Computed values

Ba₆BiSe₂At₃ in C2/m, No. 12
functional: r²SCAN+rVV10
⟨V_Bader⟩(Ba): 31.1 Å³
⟨V_Bader⟩(Bi): 59.3 Å³
⟨V_Bader⟩(Se): 44.0 Å³
⟨V_Bader⟩(At): 57.5 Å³

NbS₃ in Cmcm, No. 63
functional: r²SCAN+rVV10
remark: elastically unstable
single-crystal elastic constant C11: 199 GPa
single-crystal elastic constant C12: 17.7 GPa
single-crystal elastic constant C13: 28.7 GPa
single-crystal elastic constant C22: 59.5 GPa
single-crystal elastic constant C23: 19.0 GPa
single-crystal elastic constant C33: 202 GPa